1. monoclinic LaSc2H3At6 in Cm: HSE06+D3(BJ) calculated electronic band gap 2.63 eV
2. orthorhombic HfTiSe4 in Pmn21, lattice parameters set to HfTiS4 values: HSE06 calculated electronic band gap 0.00 eV
3. fluorite-type PtSn2: HISS+SOC calculated electronic band gap 0.00 eV
4. Sc2N in P63mc: HSEsol calculated electronic band gap 0.00 eV
5. CdYAsSe in R3m: HSE06 calculated electronic band gap 1.75 eV
6. trigonal KLiBe2As2 in P-3m1, lattice parameters set to KLiBe2P2 values: PBEsol+SOC calculated electronic band gap 0.86 eV
7. orthorhombic BaSrPdAg in Amm2: LDA calculated electronic band gap 0.00 eV
8. rhombohedral CdAlSbS in R3m: r2SCAN calculated electronic band gap 0.65 eV
9. cubic PtNi3Al4 in Im-3m: LDA calculated electronic band gap 0.00 eV
10. monoclinic LaYSc2Au4Al4 in C2/m, lattice parameters set to LaYSc2Au4Ga4 values: HSE06 calculated electronic band gap 0.00 eV
11. tetragonal CoZn3 in I4/mmm, lattice parameters set to CoPt3 values: PBEsol+DMFT calculated electronic band gap 0.00 eV
12. Ca2MgS3 in Immm: GW (G0W0 from r2SCAN) calculated electronic band gap 4.55 eV